Simulation summary

r²SCAN+rVV10 run on Ga4GeSiTe2 [I-42m] finished: shear modulus = 35 GPa, Young's modulus = 88 GPa
r2SCAN run on cubic FeN [F-43m, no. 216] finished: shear modulus = 61 GPa, Young's modulus = 163 GPa
r2SCAN run on tetragonal Cu3GePt4 [I4/mmm, no. 139] finished: shear modulus = 63 GPa, Young's modulus = 171 GPa
r2SCAN run on cubic InRh4Sc3 [Im-3m, no. 229] finished: shear modulus = 64 GPa, Young's modulus = 169 GPa
r²SCAN+rVV10 run on orthorhombic Ag2O10PTi2V [Pna2_1, no. 33] finished: shear modulus = 34 GPa, Young's modulus = 86 GPa
r2SCAN run on orthorhombic Lu2O3Sc [Pmmn, no. 59] finished: shear modulus = 58 GPa, Young's modulus = 152 GPa
r2SCAN run on hexagonal Mg2N5TaTiW [P6_3mc, no. 186] finished: shear modulus = 180 GPa, Young's modulus = 438 GPa
r²SCAN+U+rVV10 run on trigonal B3F7N2V2 [P312, no. 149] finished: shear modulus = 24 GPa, Young's modulus = 60 GPa
r2SCAN run on orthorhombic Co3Ni2Pt [Cmmm, no. 65] finished: shear modulus = 101 GPa, Young's modulus = 263 GPa
r2SCAN run on CaZrSe2 [R-3m] finished: shear modulus = 35 GPa, Young's modulus = 91 GPa
r²SCAN+rVV10 run on Cs2SnI6 [Fm-3m] finished: shear modulus = 7 GPa, Young's modulus = 19 GPa
PBEsol run on monoclinic MgO6W2 [P2_1/c, no. 14] finished: shear modulus = 94 GPa, Young's modulus = 242 GPa
r2SCAN run on rhombohedral Ga3KP4Zn [R3m, no. 160] finished: shear modulus = 41 GPa, Young's modulus = 100 GPa
r2SCAN run on Pt7Ga [Fm-3m] finished: shear modulus = 58 GPa, Young's modulus = 163 GPa
r2SCAN run on Cu2GaAlO4 [C2/m] finished: shear modulus = 76 GPa, Young's modulus = 201 GPa
PBEsol run on cubic BaMgMoO6Sr [F-43m, no. 216] finished: shear modulus = 83 GPa, Young's modulus = 207 GPa
r2SCAN run on tetragonal Cu4LaP3 [P4/nmm, no. 129] finished: shear modulus = 59 GPa, Young's modulus = 151 GPa
r2SCAN run on orthorhombic LiN3Ti2 [Immm, no. 71] finished: shear modulus = 151.9 GPa, Young's modulus = 370 GPa
r2SCAN run on orthorhombic O4SnZr [Cmmm, no. 65] finished: shear modulus = 98 GPa, Young's modulus = 255 GPa
r2SCAN run on hexagonal C6ReW5 [P-62m, no. 189] finished: shear modulus = 313 GPa, Young's modulus = 749 GPa
r²SCAN+rVV10 run on orthorhombic ordered W0.5Mo0.5S2 [Pmma, no. 51] finished: shear modulus = 41 GPa, Young's modulus = 100 GPa
r²SCAN+rVV10 run on rhombohedral InK3Nd4Te8 [R-3m, no. 166] finished: shear modulus = 19 GPa, Young's modulus = 48 GPa
r2SCAN run on orthorhombic Si2W [C222, no. 21] finished: shear modulus = 195 GPa, Young's modulus = 458 GPa; vs measured: Si2W (I4/mmm): shear modulus = 204 GPa, Young's modulus = 468 GPa
r2SCAN run on orthorhombic BrCl3Na2Sn [Imm2, no. 44] finished: shear modulus = 9 GPa, Young's modulus = 23 GPa
r²SCAN+rVV10 run on LiBe2GaSe4 [I-42m] finished: shear modulus = 34 GPa, Young's modulus = 87 GPa
r²SCAN+rVV10 run on cubic AlN [Fm-3m, no. 225] finished: shear modulus = 243 GPa, Young's modulus = 565 GPa; vs measured: AlN (P63mc): shear modulus = 131 GPa, Young's modulus = 345 GPa (bulk value)
r²SCAN+rVV10 run on cubic AlHf4S4Se4 [F-43m, no. 216] finished: shear modulus = 29 GPa, Young's modulus = 76 GPa
r2SCAN run on monoclinic Hg2MoO4 [P2/c, no. 13] finished: shear modulus = 10 GPa, Young's modulus = 27 GPa
PBEsol run on Y2PaRh2 [C2/c] finished: shear modulus = 34 GPa, Young's modulus = 90 GPa
r2SCAN run on rhombohedral S4SnY2 [R-3m, no. 166] finished: shear modulus = 13 GPa, Young's modulus = 34 GPa
r2SCAN run on monoclinic AsLaO [P2_1/m, no. 11] finished: shear modulus = 35 GPa, Young's modulus = 91 GPa
r2SCAN run on trigonal Cu2CmBS4 [P3_121, no. 152] finished: shear modulus = 45 GPa, Young's modulus = 116 GPa